DFT-r2SCAN gives the (21-30) surface of Be$_3$GaTi$_2$ in P6$_3$/mmc a work function of 4.24 eV.

r2SCAN+rVV10 predicts that SrCa(O2)2 in C2 has a volume of 13.7 Å³/atom.

DFT-r2SCAN gives Nd3Si6N11 in P4bm a formation energy of -1.51 eV/atom.

DFT-r2SCAN predicts that Sc2ZrN3 in P63/mmc has a net magnetic moment of 0.00 μB/atom.